We ran rSCAN on TiO in P-62m (-1.6% biaxial strain in the (10-10) plane) and found that its mean density of states in a window of roughly ±0.2 eV centred on E_F is 0.112 states/eV per atom. We ran DFT (LDA) on CdMgZnS3 in No. 9 and found that its theoretical bandgap is 1.85 eV. When IrRh in R-3m is calculated with PET-OMAD-S (machine-learned potential) (remark: without LO-TO splitting), the ω_max(Γ) is 224 cm⁻¹. When cubic perovskite MgSnO3 is calculated with DFT-PBEsol, the arithmetic mean of the Voigt and Reuss shear moduli is 73.58 GPa, the E_Hill is 192.4 GPa, the elastic modulus C11 is 321.2 GPa, the elastic modulus C12 is 89.21 GPa and the elastic modulus C44 is 53.80 GPa. When Ti3Nb3Al2C4 in P3m1 is calculated with AM05, the mean density of states in a window of roughly ±0.4 eV centred on E_F is 0.331 states/eV per atom. When Sr3YAl8 in P3m1 is calculated with DFT-HSE06, the mean density of states in a window of roughly ±0.4 eV centred on E_F is 0.455 states/eV per atom. When La2NiO2 in No. 139 is calculated with DFT (LDA), the volume per atom is 18.7 Å³/atom. We ran PBEsol+D3(BJ) on SiF4 in No. 217 (at a pressure of 6 GPa) and found that its theoretical bandgap is 7.63 eV.